formula	symmetry	case	method	remark	result	expt.
Re$_{2}$Co$_{3}$B$_{3}$C$_{2}$	Imm2	-	PBE	-	energy of formation 0.1 eV/atom	-
VMoN2	P4/mmm	at 9 GPa	LDA	-	volume 9 Å³/atom	-
Ba$_{2}$CaIrO$_{6}$	Fm$\bar{3}$m	uniaxially strained by +1.6% along [001]	r2SCAN	not the ground state; doubtful	density of states within about 0.2 eV of the Fermi level 0.924 states/eV per atom	-
KBiHf2O6	Pmm2	+3% uniaxial strain along [100]	PBEsol	-	computed smallest direct gap 3.213 eV	-
ZrAl3-type Pd$_{3}$Tl	-	+0.5% isotropic strain within the (110) plane	PET-OMAD-S (machine-learned potential)	-	energy relative to the unstrained cell 0.456 meV/atom; mean in-plane stress, positive in tension 0.911 GPa	-
PdCd$_{3}$	Pm$\bar{3}$m	-	MACE-MPA-0 (machine-learned potential)	-	shear modulus (Hill average) 23.20 GPa; Young's modulus (Hill average) 63.29 GPa; elastic constant C11 95.86 GPa; elastic constant C12 68.39 GPa; elastic constant C44 32.96 GPa; Poisson's ratio (Hill average) 0.364	-
Al$_{2}$PSb	R3m	-0.8% isotropic strain within the (0001) plane	HSE06	-	computed smallest direct gap 1.148 eV	-
LiBS2	P3m1	+2% uniaxial strain along [0001], other dimensions held	rev-vdW-DF2	-	mean electron mass 0.40 m_e	-
K2SeBr6	Fm-3m	+0.5% biaxial strain in the (001) plane	PBEsol	-	mean electron mass 0.31 m_e	-
copper(II) iodide	P4$_{2}$/nmc	-	r²SCAN+D3(BJ)	-	density of states within about 0.2 eV of the Fermi level 0.986 states/eV per atom; shear modulus (Hill average) 7.28 GPa; Young's modulus (Hill average) 19.49 GPa; elastic constant C11 37.85 GPa; elastic constant C12 15.13 GPa; elastic constant C13 15.85 GPa	-
bismuth telluride	-	two-dimensional structure, uniaxial strain of +1% parallel to the shortest primitive vector	GLLB-SC	-	mean electron mass 0.11 m_e	-
R8 silicon	R$\bar{3}$	-2% isotropic strain within the (0001) plane	PBE	-	strain normal to the (0001) plane 1.249 %	-
ScMn$_{2}$AlC	P4/mmm	non-spin-polarized	PBEsol	-	volume 12 Å³/atom	-
PbNb2O6	R3	-	PBEsol	-	lattice constant a 10.47 Å; lattice constant c 11.49 Å; density 6.702 g/cm³; mean distance to the nearest neighbour 1.973 Å	PbNb2O6 (phase not stated): density = 6.6 g/cm³ (298 K)
Sn$_{2}$S$_{3}$Se	P3m1	-	PBEsol+D3(BJ)	-	hole mass (harmonic mean over directions) 0.591 m_e	-
HfSiC$_{2}$	P3m1	constrained to the TiSiC$_{2}$ lattice	PBE	-	computed smallest direct gap 0.830 eV	-